Calculations on Al6P5As (P3m1) with vdW-DF-C09 yield an atomic volume of 21.3 A^3/atom.

With SevenNet-l3i5 (machine-learned potential), we obtain for ScRuFe2O6 (R3) an atomic volume of 11.3 A^3/atom.

Calculations on Ge5C3 (Pmm2) with PET-MAD-S 1.6 (machine-learned potential) yield an atomic volume of 14.1 A^3/atom.

With GGA-PBEsol, we obtain for CaMgZn4As4 (P2/m) ((001) in-plane biaxial strain of -1.2%) an atomic volume of 19.2 A^3/atom.